Relaxed structures from a DFT study of the reaction MeOH → OMe* + H* (dissociative adsorption) on bare GaAs(110)

They can include metastable forms and reference structures, such as a clean host or a free molecule. Learned potentials proposed many of the starting structures, and made any amorphous part.

A slab (As30CGa30H4O), relaxed in r2SCAN+rVV10 with the first 24 atoms held:
66
Lattice="11.9803 0 0 0 11.2952 0 0 0 25" pbc="T T F"
As 1.997 1.584 6
As 5.99 1.583 6.001
As 9.984 1.584 6
As 1.997 7.231 6
As 5.99 7.231 6
As 9.984 7.231 6
Ga 0 0.397 6.671
Ga 3.993 0.396 6.671
Ga 7.987 0.396 6.671
Ga 0 6.044 6.671
Ga 3.993 6.044 6.671
Ga 7.987 6.044 6.671
Ga 1.996 2.787 8.159
Ga 5.99 2.787 8.159
Ga 9.984 2.787 8.159
As 0 4.211 8.239
As 3.993 4.21 8.239
As 7.987 4.21 8.239
Ga 1.997 8.434 8.158
Ga 5.99 8.434 8.159
Ga 9.984 8.434 8.158
As 0 9.858 8.238
As 3.993 9.858 8.238
As 7.987 9.858 8.238
As 1.995 1.417 10.219
As 5.991 1.427 10.231
As 9.978 1.431 10.233
Ga 0.001 5.649 10.233
Ga 7.989 5.648 10.236
Ga 3.997 5.657 10.222
As 1.996 7.084 10.231
As 5.995 7.085 10.237
As 9.987 7.086 10.237
Ga 3.998 11.284 10.235
Ga 7.984 11.285 10.237
Ga 11.971 11.292 10.232
As 0.004 4.214 12.23
As 3.996 4.228 12.189
As 7.982 4.214 12.233
As 3.996 9.84 12.227
As 7.976 9.846 12.232
As 0.009 9.872 12.235
Ga 2.014 2.802 12.253
Ga 5.98 2.796 12.29
Ga 9.983 2.799 12.295
Ga 1.993 8.423 12.314
Ga 5.983 8.401 12.34
Ga 9.986 8.445 12.312
Ga 4.031 0.384 13.776
Ga 8.001 0.392 13.784
Ga 11.974 0.418 13.797
Ga 7.963 6.044 13.813
Ga 11.973 6.057 13.796
Ga 3.959 5.872 13.974
As 2.032 1.588 14.42
As 6.007 1.587 14.455
As 9.984 1.603 14.467
As 1.985 7.236 14.454
As 5.957 7.196 14.484
As 9.971 7.23 14.464
H 3.287 3.671 15.238
O 3.835 4.443 15.493
C 3.514 4.832 16.844
H 2.477 5.164 16.913
H 4.18 5.654 17.095
H 3.695 3.989 17.509

A slab (As30CGa30H4O), relaxed in r2SCAN+rVV10 with the first 24 atoms held:
66
Lattice="11.9803 0 0 0 11.2952 0 0 0 25" pbc="T T F"
As 1.997 1.584 6
As 5.99 1.583 6.001
As 9.984 1.584 6
As 1.997 7.231 6
As 5.99 7.231 6
As 9.984 7.231 6
Ga 0 0.397 6.671
Ga 3.993 0.396 6.671
Ga 7.987 0.396 6.671
Ga 0 6.044 6.671
Ga 3.993 6.044 6.671
Ga 7.987 6.044 6.671
Ga 1.996 2.787 8.159
Ga 5.99 2.787 8.159
Ga 9.984 2.787 8.159
As 0 4.211 8.239
As 3.993 4.21 8.238
As 7.987 4.21 8.238
Ga 1.997 8.434 8.158
Ga 5.99 8.434 8.159
Ga 9.984 8.434 8.158
As 0 9.858 8.238
As 3.994 9.858 8.238
As 7.987 9.858 8.238
As 1.995 1.417 10.219
As 5.991 1.427 10.231
As 9.979 1.429 10.232
Ga 0.002 5.648 10.234
Ga 7.988 5.648 10.235
Ga 3.997 5.657 10.221
As 1.996 7.085 10.232
As 5.994 7.085 10.237
As 9.987 7.085 10.235
Ga 3.999 11.284 10.235
Ga 7.982 11.285 10.236
Ga 11.974 11.291 10.232
As 0.004 4.213 12.231
As 3.996 4.228 12.187
As 7.984 4.212 12.231
As 3.995 9.84 12.228
As 7.976 9.846 12.23
As 0.011 9.87 12.235
Ga 2.014 2.802 12.256
Ga 5.979 2.796 12.291
Ga 9.985 2.796 12.293
Ga 1.994 8.422 12.318
Ga 5.983 8.402 12.338
Ga 9.986 8.445 12.308
Ga 4.032 0.384 13.776
Ga 8.001 0.391 13.784
Ga 11.974 0.417 13.796
Ga 7.966 6.043 13.808
Ga 11.971 6.057 13.797
Ga 3.965 5.872 13.971
As 2.033 1.586 14.422
As 6.009 1.586 14.457
As 9.985 1.602 14.467
As 1.987 7.23 14.456
As 5.961 7.198 14.481
As 9.97 7.233 14.461
H 3.285 3.683 15.26
O 3.866 4.439 15.485
C 3.656 4.825 16.859
H 2.642 5.197 17.007
H 4.372 5.615 17.069
H 3.85 3.969 17.503

A slab (As30CGa30H4O), relaxed in r2SCAN+rVV10 with the first 24 atoms held:
66
Lattice="11.9803 0 0 0 11.2952 0 0 0 25" pbc="T T F"
As 1.997 1.584 6
As 5.99 1.583 6.001
As 9.984 1.584 6
As 1.997 7.231 6
As 5.99 7.231 6
As 9.984 7.231 6
Ga 0 0.397 6.671
Ga 3.993 0.396 6.671
Ga 7.987 0.396 6.671
Ga 0 6.044 6.671
Ga 3.993 6.044 6.671
Ga 7.987 6.044 6.671
Ga 1.996 2.787 8.159
Ga 5.99 2.787 8.159
Ga 9.984 2.787 8.159
As 0 4.211 8.239
As 3.993 4.21 8.239
As 7.987 4.21 8.239
Ga 1.997 8.434 8.158
Ga 5.99 8.434 8.159
Ga 9.984 8.434 8.158
As 0 9.858 8.238
As 3.993 9.858 8.238
As 7.987 9.858 8.238
Ga -0.001 0.005 10.232
Ga 3.999 0.002 10.236
As 1.998 1.438 10.242
As 6 1.43 10.23
As 9.974 1.427 10.227
Ga 4.008 5.636 10.238
Ga 7.98 5.639 10.241
Ga 11.972 5.648 10.227
As 2.003 7.063 10.205
As 5.989 7.079 10.231
As 9.978 7.076 10.233
Ga 7.985 11.28 10.236
As 4.004 4.245 12.221
As 7.975 4.222 12.249
As 11.973 4.182 12.202
Ga 2.01 8.491 12.196
As 7.971 9.841 12.229
As 4.017 9.871 12.246
As 11.974 9.863 12.23
Ga 2.038 2.797 12.323
Ga 5.967 2.792 12.296
Ga 9.961 2.779 12.295
Ga 5.982 8.39 12.327
Ga 9.978 8.438 12.295
Ga 0.014 0.417 13.787
Ga 3.996 0.429 13.811
Ga 7.977 0.393 13.782
Ga 11.821 5.969 13.785
Ga 7.968 6.055 13.834
As 2.046 6.934 14.11
Ga 4.24 5.623 14.218
As 1.995 1.606 14.488
As 6.002 1.603 14.467
As 9.979 1.578 14.451
As 6.013 7.265 14.503
As 9.96 7.263 14.494
H 1.865 7.888 15.268
O 4.033 4.428 15.561
H 5.852 4.43 16.587
C 4.773 4.552 16.755
H 4.614 5.518 17.25
H 4.453 3.762 17.441

A slab (As30CGa30H4O), relaxed in r2SCAN+rVV10 with the first 24 atoms held:
66
Lattice="11.9803 0 0 0 11.2952 0 0 0 25" pbc="T T F"
As 1.997 1.584 6
As 5.99 1.583 6.001
As 9.984 1.584 6
As 1.997 7.231 6
As 5.99 7.231 6
As 9.984 7.231 6
Ga 0 0.397 6.671
Ga 3.993 0.396 6.671
Ga 7.987 0.396 6.671
Ga 0 6.044 6.671
Ga 3.993 6.044 6.671
Ga 7.987 6.044 6.671
Ga 1.996 2.787 8.159
Ga 5.99 2.787 8.159
Ga 9.984 2.787 8.159
As 0 4.211 8.239
As 3.993 4.21 8.239
As 7.987 4.21 8.239
Ga 1.997 8.434 8.158
Ga 5.99 8.434 8.159
Ga 9.984 8.434 8.158
As 0 9.858 8.238
As 3.993 9.858 8.238
As 7.987 9.858 8.238
Ga 3.999 0.003 10.236
Ga 11.979 0.006 10.232
As 1.998 1.439 10.242
As 6 1.431 10.231
As 9.974 1.429 10.227
Ga 4.009 5.636 10.238
Ga 7.98 5.639 10.241
Ga 11.972 5.648 10.227
As 2.003 7.062 10.205
As 5.99 7.079 10.231
As 9.978 7.075 10.232
Ga 7.986 11.281 10.235
As 4.005 4.243 12.219
As 7.975 4.224 12.249
As 11.973 4.184 12.204
Ga 2.01 8.489 12.196
As 7.972 9.841 12.225
As 4.016 9.872 12.245
As 11.974 9.862 12.228
Ga 2.037 2.798 12.324
Ga 5.969 2.79 12.3
Ga 9.961 2.779 12.297
Ga 5.982 8.392 12.325
Ga 9.979 8.438 12.294
Ga 0.013 0.415 13.784
Ga 3.999 0.429 13.812
Ga 7.975 0.39 13.781
Ga 11.821 5.973 13.785
Ga 7.965 6.057 13.834
As 2.045 6.938 14.116
Ga 4.247 5.623 14.211
As 9.979 1.574 14.45
As 1.994 1.603 14.486
As 6.005 1.602 14.472
As 6.011 7.272 14.503
As 9.957 7.264 14.493
H 1.852 7.908 15.259
O 4.078 4.389 15.522
C 4.477 4.662 16.846
H 5.464 5.142 16.9
H 4.537 3.715 17.391
H 3.758 5.309 17.366

A slab (As30CGa30H4O), relaxed in r2SCAN+rVV10 with the first 24 atoms held:
66
Lattice="11.9803 0 0 0 11.2952 0 0 0 25" pbc="T T F"
As 1.997 1.584 6
As 5.99 1.583 6.001
As 9.984 1.584 6
As 1.997 7.231 6
As 5.99 7.231 6
As 9.984 7.231 6
Ga 0 0.397 6.671
Ga 3.993 0.396 6.671
Ga 7.987 0.396 6.671
Ga 0 6.044 6.671
Ga 3.993 6.044 6.671
Ga 7.987 6.044 6.671
Ga 1.996 2.787 8.159
Ga 5.99 2.787 8.159
Ga 9.984 2.787 8.159
As 0 4.211 8.239
As 3.993 4.21 8.239
As 7.987 4.21 8.239
Ga 1.997 8.434 8.158
Ga 5.99 8.434 8.159
Ga 9.984 8.434 8.158
As 0 9.858 8.238
As 3.993 9.858 8.238
As 7.987 9.858 8.238
Ga 0.003 0.01 10.228
Ga 4 0.009 10.229
Ga 7.987 0.001 10.226
As 2.003 1.445 10.241
As 5.996 1.441 10.235
As 9.98 1.434 10.225
Ga 7.977 5.632 10.242
Ga 11.97 5.643 10.23
As 2.004 7.049 10.202
As 5.987 7.069 10.221
As 9.974 7.068 10.228
Ga 4.008 5.616 10.27
As 11.975 4.179 12.209
Ga 2.012 8.479 12.185
As 11.971 9.846 12.209
As 4.021 9.853 12.216
As 7.98 9.857 12.207
Ga 2.042 2.796 12.325
Ga 5.961 2.795 12.312
Ga 9.958 2.78 12.297
As 7.972 4.223 12.256
As 4.005 4.263 12.303
Ga 6.003 8.399 12.292
Ga 9.973 8.433 12.285
Ga 3.996 0.39 13.786
Ga 7.967 0.387 13.783
Ga 11.959 0.389 13.762
Ga 11.815 5.975 13.78
Ga 7.967 6.071 13.826
As 2.033 6.948 14.121
Ga 4.262 5.722 14.294
As 1.976 1.54 14.45
As 5.982 1.58 14.471
As 9.971 1.572 14.453
As 6.05 7.338 14.475
As 9.961 7.271 14.489
H 1.825 7.918 15.26
O 4.32 4.931 15.91
H 2.298 4.4 16.092
H 3.47 3.134 16.478
C 3.288 4.214 16.535
H 3.241 4.497 17.592

A slab (As30CGa30H4O), relaxed in r2SCAN+rVV10 with the first 24 atoms held:
66
Lattice="11.9803 0 0 0 11.2952 0 0 0 25" pbc="T T F"
As 1.997 1.584 6
As 5.99 1.583 6.001
As 9.984 1.584 6
As 1.997 7.231 6
As 5.99 7.231 6
As 9.984 7.231 6
Ga 0 0.397 6.671
Ga 3.993 0.396 6.671
Ga 7.987 0.396 6.671
Ga 0 6.044 6.671
Ga 3.993 6.044 6.671
Ga 7.987 6.044 6.671
Ga 1.996 2.787 8.159
Ga 5.99 2.787 8.159
Ga 9.984 2.787 8.159
As 0 4.211 8.239
As 3.993 4.21 8.238
As 7.987 4.21 8.238
Ga 1.997 8.434 8.158
Ga 5.99 8.434 8.159
Ga 9.984 8.434 8.158
As 0 9.858 8.238
As 3.994 9.858 8.238
As 7.987 9.858 8.238
Ga 3.998 0.003 10.236
Ga 11.978 0.006 10.231
As 1.997 1.439 10.243
As 5.999 1.43 10.231
As 9.974 1.429 10.227
Ga 4.009 5.636 10.238
Ga 7.98 5.638 10.241
Ga 11.972 5.647 10.227
As 2.003 7.061 10.205
As 5.99 7.079 10.23
As 9.978 7.074 10.232
Ga 7.985 11.281 10.235
As 4.006 4.24 12.218
As 7.975 4.224 12.25
As 11.973 4.185 12.205
Ga 2.009 8.49 12.194
As 7.972 9.841 12.225
As 4.015 9.872 12.244
As 11.973 9.862 12.228
Ga 2.036 2.798 12.325
Ga 5.971 2.788 12.301
Ga 9.961 2.78 12.297
Ga 5.981 8.393 12.324
Ga 9.977 8.438 12.293
Ga 0.012 0.415 13.784
Ga 3.999 0.428 13.812
Ga 7.975 0.389 13.78
Ga 11.818 5.975 13.785
Ga 7.962 6.058 13.834
As 2.041 6.941 14.116
Ga 4.244 5.623 14.207
As 9.978 1.574 14.45
As 1.994 1.602 14.487
As 6.004 1.601 14.472
As 6.007 7.272 14.502
As 9.954 7.265 14.493
H 1.847 7.914 15.256
O 4.072 4.395 15.522
C 4.303 4.737 16.87
H 5.241 5.291 17.01
H 3.486 5.344 17.284
H 4.367 3.815 17.455
